Calculated properties

Task: estimate the DFT-HSE06 result for an atomically thin sheet of BiScSb₂Se₂Te₄ (remark: doubtful: it includes the strain energy of another functional's geometry).
Answer: mixing energy relative to isostructural BiSb₃Se₂Te₄ and BiSc₃Se₂Te₄ sheets -27.77 meV atom⁻¹

Task: estimate the DFT-PBEsol result for a sheet of BiSc2SbSe2Te4 (remark: doubtful: it includes the strain energy of another functional's geometry).
Answer: mixing energy relative to isostructural BiSb₃Se₂Te₄ and BiSc₃Se₂Te₄ sheets 9.312 meV atom⁻¹